We ran DFT-r2SCAN on Ir3Si2Al (P4/mmm) (remark: without LO-TO splitting) and found that its highest phonon wavenumber at q = 0 (without LO–TO splitting) is 446 cm-1.
We ran MACE-MPA-0 (machine-learned potential) on Ti3MoW2Ge2Si (Amm2) and found that its Voigt–Reuss–Hill shear modulus is 90.07 GPa, its E_VRH is 234.5 GPa, its max. Γ phonon freq. (computed cell) is 484.6 cm-1, its energy of mixing ΔE_mix (reference states: Ti3Mo3Ge2Si and Ti3W3Ge2Si, both in space group P-62m) is -1.954 meV atom⁻¹, its polycrystalline Poisson's ratio ν (Hill average) is 0.302 and its longitudinal acoustic velocity (polycrystalline average) is 5.851 km s⁻¹.
When TiCu (Pmmm) (on the lattice of TiIr) is calculated with DFT (LDA), the mean density of states in a window of roughly ±0.4 eV centred on E_F is 1.475 states/eV per atom and the highest spin moment of any atom is 0.001 Bohr magnetons.
When TaAuAl (I4mm) is calculated with DFT-PBEsol, the bulk elastic modulus is 177 GPa.
We ran r2SCAN+SOC on TaNbMo (I4/mmm) and found that its mean density of states in a window of roughly ±0.4 eV centred on E_F is 0.918 states/eV per atom and its energy of mixing ΔE_mix (reference states: TaMo2 and TaNb2, both in space group P4/mmm) is 16.81 meV atom⁻¹.
When W2Mo (Cmmm) is calculated with GAM, the mean density of states in a window of roughly ±0.2 eV centred on E_F is 0.462 states/eV per atom.
We ran DFT-PBEsol on AlSbO4 (Cmmm) and found that its max. Γ phonon freq. (computed cell) is 782.4 cm-1.
When Mo2RhCo (Pmmm) (+2.4% uniaxial strain along [001]) is calculated with rev-vdW-DF2, the mean density of states in a window of roughly ±0.2 eV centred on E_F is 0.688 states/eV per atom and the mean Fermi velocity ⟨v_F⟩ is 4.327 10⁵ m/s.
We ran r2SCAN+rVV10 on Zr6Cr3Ir2Pd (Cmmm) and found that its net magnetization is 0.3 Bohr magnetons per atom.
We ran DFT-r2SCAN on Ba2IrO4 (I4/mmm) (remark: without LO-TO splitting) and found that its highest phonon wavenumber at q = 0 (without LO–TO splitting) is 551 cm-1.
When ordered SiTe0.5S1.5 (Cm) is calculated with r2SCAN+D3(BJ), the max. Γ phonon freq. (computed cell) is 589.4 cm-1.
We ran DFT-HSE06 on GaBN2 (Pmc2_1) and found that its theoretical band gap is 5.0 eV.